r²SCAN gives NbCaO2F in No. 57 a bulk modulus of 134 GPa. r²SCAN gives NbY4N5 in No. 12 a formation energy of -1.78 eV per atom.